First-principles data

According to optB86b-vdW, CCuNb$_{2}$ (P6$_{3}$/mmc, hexagonal) has a density of states within about 0.4 eV of the Fermi energy of 0.685 states/eV per atom.
At the HSEsol level, a Cu-on-Ni substitution in Nb$_{3}$Ni (Pm-3n, cubic) (1 in 8) shows a density of states within about 0.4 eV of the Fermi energy of 0.833 states/eV per atom.
At the HSE06 level, a neutral Sb monovacancy (next to 1 Ga and 3 In) in GaIn$_{3}$PSb$_{3}$ (R3m, rhombohedral) (32-atom cell) shows a density of states within about 0.4 eV of the Fermi energy of 0.106 states/eV per atom.
According to r2SCAN, B$_{2}$Co$_{3}$Lu (P6/mmm, hexagonal) has a density of states within about 0.4 eV of the Fermi energy of 0.562 states/eV per atom.
At the HSE06 level, a neutral Te-on-S antisite in In2GeSTe2 (P3m1) (24-atom cell) shows a density of states within about 0.4 eV of the Fermi energy of 0.281 states/eV per atom.
At the r2SCAN+rVV10 level, a Ni-on-Pd substitution in a sheet of FeO$_{6}$Pd$_{2}$ (1 in 8) (remark: doubtful: the cells may be in different spin or electronic states, so their differences needn't come from the stated change) shows a density of states within about 0.4 eV of the Fermi energy of 0.182 states/eV per atom, a spin polarisation of the electronic states near the Fermi level of -99.44 %, a net spin magnetisation per cell of 8 μB and a largest single-site spin moment (m$_{max}$) of 1.830 μB.
According to WC, AsSc$_{4}$Se$_{3}$Te (Cm, monoclinic) has a density of states within about 0.4 eV of the Fermi energy of 0.367 states/eV per atom.
According to r2SCAN+D3(BJ), a Rb-on-Ba substitution (site 1 of 2) in nine-layer rhombohedral BaO$_{3}$Ru (11.1% Rb) has a density of states within about 0.4 eV of the Fermi energy of 0.585 states/eV per atom.
According to r2SCAN, a Ni-on-Pt substitution (site 3 of 5) in Cu$_{5}$Pt$_{7}$ (C2, monoclinic) (1 in 21) has a density of states within about 0.4 eV of the Fermi energy of 0.887 states/eV per atom.
At the BEEF-vdW level, ZrSiP2 (P1) shows a density of states within about 0.4 eV of the Fermi energy of 0.097 states/eV per atom.
According to PBEsol, a Sb-on-S substitution in EuRbS$_{2}$ (R-3m, rhombohedral) (1 in 14) has a density of states within about 0.4 eV of the Fermi energy of 1.885 states/eV per atom, a spin polarisation of the electronic states near the Fermi level of 98.18 %, a net spin magnetisation per cell of 47 μB and a largest single-site spin moment (m$_{max}$) of 6.578 μB.
According to HSE06, AgCu$_{4}$Dy (F-43m, cubic) (remark: doubtful) has a density of states within about 0.4 eV of the Fermi energy of 0.751 states/eV per atom and a spin polarisation of the electronic states near the Fermi level of -44.37 %.
At the BEEF-vdW level, MoV$_{3}$W$_{3}$ (P-1, triclinic) shows a density of states within about 0.4 eV of the Fermi energy of 0.773 states/eV per atom.
According to r2SCAN+rVV10, a S-on-N substitution (site 7 of 8) in Cr$_{3}$Mo$_{5}$N$_{8}$ (P3m1, trigonal) (12.5% S) has a density of states within about 0.4 eV of the Fermi energy of 0.585 states/eV per atom.
According to HSEsol, Y substituting for Ba in Ba2Ti6O13 (C2/m) (1 in 4) (remark: doubtful: the cell isn't fully relaxed) has a density of states within about 0.4 eV of the Fermi energy of 0.132 states/eV per atom.
At the vdW-DF-cx level, TiPtNi3Al5 (P1) shows a density of states within about 0.4 eV of the Fermi energy of 0.485 states/eV per atom.
According to HSE06, a neutral Te monovacancy in Ba$_{4}$BiOTe (Cmcm, orthorhombic) (28-atom cell) has a density of states within about 0.4 eV of the Fermi energy of 0.608 states/eV per atom.
At the HISS level, an Al-on-Si substitution in Si$_{3}$Ti$_{5}$ (P6$_{3}$/mcm, hexagonal) (1 in 18) shows a density of states within about 0.4 eV of the Fermi energy of 0.385 states/eV per atom.
At the LDA level, a neutral H interstitial defect in As$_{3}$Ge$_{3}$La$_{10}$ (P31m, trigonal) (48-atom cell) shows a density of states within about 0.4 eV of the Fermi energy of 0.905 states/eV per atom.
According to optPBE-vdW, Ga substituting for Al in HfTi3Al2 (P-3m1) (1 in 12) has a density of states within about 0.4 eV of the Fermi energy of 1.024 states/eV per atom.
At the PBEsol level, a Pb-on-In substitution in Au$_{5}$In (R32, rhombohedral) (1 in 4) (remark: doubtful) shows a density of states within about 0.4 eV of the Fermi energy of 0.338 states/eV per atom.
At the OFR2 level, NiAs-type AlP (P6$_{3}$/mmc, hexagonal) shows a density of states within about 0.4 eV of the Fermi energy of 0.183 states/eV per atom.
According to r2SCAN, a neutral H interstitial in Ca2MnGe2 (C2/m) (30-atom cell) has a density of states within about 0.4 eV of the Fermi energy of 0.276 states/eV per atom, a net spin magnetisation per cell of 0.016 μB and a largest single-site spin moment (m$_{max}$) of 3.989 μB.
At the r2SCAN level, a neutral B interstitial defect in CrNi$_{3}$Te$_{4}$ (P-43m, cubic) (32-atom cell) shows a density of states within about 0.4 eV of the Fermi energy of 0.610 states/eV per atom, a spin polarisation of the electronic states near the Fermi level of -1.92 %, a net spin magnetisation per cell of 3.006 μB and a largest single-site spin moment (m$_{max}$) of 2.164 μB.
According to LDA, Sn substituting for Al in SrAlSi2 (P-3m1) (25% Sn) has a density of states within about 0.4 eV of the Fermi energy of 0.305 states/eV per atom.
At the PBEsol level, ZrNi4In (F-43m) shows a density of states within about 0.4 eV of the Fermi energy of 0.833 states/eV per atom.
According to r2SCAN, a Ti-on-Nb substitution (site 1 of 2) in NbRh (P2/m, monoclinic) (1 in 12) (remark: doubtful: the cells may differ in a second way, such as a distortion that only some of them made, so their differences needn't come from the stated change) has a density of states within about 0.4 eV of the Fermi energy of 0.785 states/eV per atom.
According to r2SCAN+SOC, BS$_{5}$Y$_{6}$ (C2/m, monoclinic) has a density of states within about 0.4 eV of the Fermi energy of 0.327 states/eV per atom.
At the optB86b-vdW level, a Si-on-In substitution (8-fold site) in Ca$_{3}$In$_{3}$Zn$_{8}$ (C2/m, monoclinic) (1 in 6) shows a density of states within about 0.4 eV of the Fermi energy of 0.394 states/eV per atom.
According to r2SCAN, a neutral Ge antisite on the Co site in Co$_{2}$Ge$_{2}$PdPt (P4mm, tetragonal) (24-atom cell) has a density of states within about 0.4 eV of the Fermi energy of 0.466 states/eV per atom, a spin polarisation of the electronic states near the Fermi level of -13.60 %, a net spin magnetisation per cell of 1.67 μB and a largest single-site spin moment (m$_{max}$) of 1.461 μB.
At the PBEsol level, a Sn-on-Al substitution (site 2 of 7) in Al$_{11}$Hf$_{5}$ (P4mm, tetragonal) (1 in 22) shows a density of states within about 0.4 eV of the Fermi energy of 0.381 states/eV per atom.
At the PBEsol level, Zr substituting for Hf in Hf2CrB6 (P-31m) (1 in 6) shows a density of states within about 0.4 eV of the Fermi energy of 0.271 states/eV per atom, a spin polarisation of the electronic states near the Fermi level of 38.49 %, a net spin magnetisation per cell of 5.636 μB and a largest single-site spin moment (m$_{max}$) of 1.786 μB.